{"compound": "the product complex of the gas-phase abstraction TiI4 + H → TiI3 + HI", "system": "doublet", "method": "ωB97X-D3(BJ)", "Ti-I bond length (bond that breaks during the reaction) [Å]": 2.73, "bond order (Mayer) of the Ti–I bond broken on going from reactants to products": 0.57, "H–I distance (bond formed in the reaction) [Å]": 1.62, "MBO(H–I) for the bond formed during the reaction": 0.95}
{"compound": "TiI4 + SiCl3 → TiI3 + SiCl3I (abstraction, gas phase)", "method": "ωB97X-D3(BJ)", "reacting Ti-I bond length in reactant 1 [Å]": 2.49, "Mayer bond order of the reacting Ti-I bond in the first reactant": 1.33, "net charge on the Ti atom in reactant 1 by Hirshfeld partitioning [e]": 0.17}
{"compound": "the transition state of the gas-phase ligand exchange TiI4 + SiH2Cl2 → TiHI3 + SiHCl2I", "system": "singlet path", "method": "ωB97X-D3(BJ)", "length of the breaking Ti–I bond [Å]": 2.65, "Mayer bond order of the scissile titanium–iodine bond": 0.85, "length of the breaking Si–H bond [Å]": 1.59, "Mayer bond order of the scissile silicon–hydrogen bond": 0.49, "forming Ti–H bond length [Å]": 1.80, "Ti–H Mayer bond order (forming bond)": 0.39}
{"compound": "pre-reaction complex of the gas-phase protolysis TiI4 + H2O2 → Ti(OOH)I3 + HI", "system": "singlet spin state", "method": "ωB97X-D3(BJ)", "Ti-I bond length (bond that breaks during the reaction) [Å]": 2.56, "bond order (Mayer) of the Ti–I bond broken on going from reactants to products": 1.15, "H-O bond length (bond that breaks during the reaction) [Å]": 0.98, "bond order (Mayer) of the H–O bond broken on going from reactants to products": 0.92, "Ti–O distance (bond formed in the reaction) [Å]": 2.29, "MBO(Ti–O) for the bond formed during the reaction": 0.34}
{"compound": "vapor-phase conversion of TiI4 and Al(CH3)2Cl into TiClI3 and Al(CH3)2I by exchange of ligands", "method": "ωB97X-D3(BJ)", "reacting Ti-I bond length in reactant 1 [Å]": 2.49, "Mayer bond order of the reacting Ti-I bond in the first reactant": 1.33, "net charge on the Ti atom in reactant 1 by Hirshfeld partitioning [e]": 0.17, "length of the aluminum–chlorine bond that reacts in the second reactant [Å]": 2.11, "Mayer bond order of the reacting Al-Cl bond in the second reactant": 1.14, "Hirshfeld charge on Al in the second reactant [e]": 0.58}
{"compound": "activated complex of the insertion TiI4(g) + SiF2(g) → Ti(SiF2I)I3(g)", "system": "singlet PES", "method": "ωB97X-D3(BJ)", "length of the breaking Ti–I bond [Å]": 2.51, "Mayer bond order of the scissile titanium–iodine bond": 1.23, "forming Ti–Si bond length [Å]": 3.64, "Ti–Si Mayer bond order (forming bond)": 0.09, "forming Si–I bond length [Å]": 3.26, "Si–I Mayer bond order (forming bond)": 0.16}
{"compound": "pre-reactive complex in the gas-phase reaction of TiI4 with (CH3)3CNH2 forming Ti((CH3)3CNH)I3 and HI", "system": "singlet spin state", "method": "ωB97X-D3(BJ)", "Ti-I bond length (bond that breaks during the reaction) [Å]": 2.62, "bond order (Mayer) of the Ti–I bond broken on going from reactants to products": 1.14, "H-N bond length (bond that breaks during the reaction) [Å]": 1.02, "bond order (Mayer) of the H–N bond broken on going from reactants to products": 0.93, "Ti–N distance (bond formed in the reaction) [Å]": 2.19, "MBO(Ti–N) for the bond formed during the reaction": 0.56}